Computed values

formula & symmetry & case & method & remark & result \\
\hline
Li5H4F & R-3m & - & HSE06+BSE & - & binding energy of the lowest direct exciton 0.499 eV; energy of the lowest bright exciton 4.217 eV; refractive index at 589 nm with excitons 2.091 \\
TiRu$_4$Al$_3$ & No. 139 & - & PBEsol & - & formation energy -0.7 eV/atom \\
Mo$_2$Si$_3$C$_5$ & No. 160 & -1.5% strain applied along the [0001] axis & PBEsol & without LO-TO splitting & highest zone-center phonon 808 cm-1 \\
ordered Ga$_{0.75}$Al$_{0.25}$P$_{0.25}$Sb$_{0.75}$ & No. 38 & - & PBEsol & - & bulk modulus 56 GPa \\
ZrAlGa2 & P4/mmm & - & r2SCAN+SOC & - & formation energy -0.5 eV/atom \\
ordered In$_{0.25}$Al$_{0.75}$As$_{0.25}$Sb$_{0.75}$ & No. 8 & P = 2 GPa & HSE06 & without LO-TO splitting & highest zone-center phonon 365 cm-1 \\
CaHgF$_4$ & No. 123 & 1:1 superlattice & GLLB-SC & - & electron effective mass 0.67 m_e \\
Sn$_3$InO & No. 221 & - & SevenNet-l3i5 (machine-learned potential) & without LO-TO splitting & highest zone-center phonon 81 cm-1 \\
ZrTa$_2$SiC$_2$ & No. 186 & - & r2SCAN-L & - & density of states within about 0.4 eV of the Fermi level 0.365 states/eV per atom \\
Fe5Ir & C2/m & - & r2SCAN & - & computed band gap 0.0 eV \\
ScNi$_4$Ga & No. 65 & - & HSEsol & - & volume 13 Å³/atom \\
MgPdCuGa & No. 216 & - & rVV10+SOC & - & density of states within about 0.2 eV of the Fermi level 0.314 states/eV per atom; mean Fermi velocity 10.63 10⁵ m/s; shear modulus (Hill average) 27.90 GPa; Young's modulus (Hill average) 76.67 GPa; elastic constant C11 113.9 GPa; elastic constant C12 94.80 GPa \\
Mg3Ti3In2 & Amm2 & - & PBEsol & - & volume 19 Å³/atom \\
In2AlAs2P & Cm & - & PET-OMat-S (machine-learned potential) & - & bulk modulus 57 GPa \\
ordered TiPtSn$_{0.25}$Si$_{0.75}$ & No. 215 & - & LDA & - & formation energy -1.0 eV/atom \\
Nb$_2$FeMn & No. 225 & - & MACE-MPA-0 (machine-learned potential) & without LO-TO splitting & highest zone-center phonon 213 cm-1 \\
ordered Zr$_{0.5}$Ti$_{0.5}$CoCuIn & No. 115 & -0.8% equibiaxial strain in (110) & r2SCAN & - & lattice constant a 4.383 Å; lattice constant c 6.197 Å; density 8.560 g/cm³; mean distance to the nearest neighbour 2.656 Å; shortest distance from In to its first shell of neighbours 2.628 Å; longest distance from In to its first shell of neighbours 3.128 Å \\
SrAg$_2$S$_2$ & No. 164 & - & PBEsol & - & elastic Debye temperature 260.0 K \\
Fe2CoNiPd4P4 & I-42m & - & rSCAN & doubtful: it includes the strain energy of another functional's geometry & formation energy -0.5 eV/atom \\
Ti$_6$NbV$_2$Zn$_3$ & No. 65 & - & SG4 & - & density of states within about 0.4 eV of the Fermi level 1.344 states/eV per atom; energy of mixing from Ti2VZn and Ti2NbZn in the P4/mmm structure 8.779 meV/atom \\
HgBe$_4$S$_5$ & No. 119 & -3% strain applied along the [110] axis & PBE0 & - & computed smallest direct gap 3.760 eV \\
digallium pentatelluride (Ga$_2$Te$_5$) & No. 87 & +1.5% strain applied along the [100] axis & MACE-MPA-0 (machine-learned potential) & - & energy relative to the unstrained cell 0.711 meV/atom; uniaxial stress, positive in tension 0.453 GPa \\
ordered In$_{0.8}$Ga$_{0.2}$P$_{0.8}$Sb$_{0.2}$ & No. 44 & P = 3 GPa & HSE06 & - & longest distance from Sb to its first shell of neighbours 2.719 Å; change in volume -4.088 % \\
MgGePAs & No. 24 & - & LDA & - & volume 23 Å³/atom \\
ordered Mg$_{0.2}$Cd$_{0.4}$Zn$_{0.4}$O & No. 44 & - & r2SCAN & - & formation energy -1.7 eV/atom \\
MgSi & No. 63 & - & r2SCAN & - & volume 19 Å³/atom \\
K2Na2Cd4BiAs3 & I4mm & - & HSE06 & - & computed band gap 0.3 eV \\
Ca$_2$In$_2$S$_5$ & No. 164 & - & LDA & - & lowest optical phonon at the zone centre (negative if imaginary) 30.95 cm⁻¹ \\
HfRh$_2$Cu & No. 225 & - & PBEsol & - & elastic constant C44 98.06 GPa; Drude plasma energy (mean over directions) 4.234 eV; resistivity times mean free path, ρλ (mean over directions) 10.53 10⁻¹⁶ Ω m²; Poisson's ratio (Hill average) 0.383 \\
ordered Ga$_{0.5}$Al$_{0.5}$BN$_2$ & No. 160 & - & optB86b-vdW & - & hole mass (harmonic mean over directions) 0.645 m_e \\
Mg$_2$Zn$_4$S$_5$Te & No. 143 & - & r2SCAN+SOC & - & hole mass (harmonic mean over directions) 0.503 m_e \\
SrV$_2$PdSe$_8$ & No. 147 & - & vdW-DF-cx & - & formation energy -0.6 eV/atom \\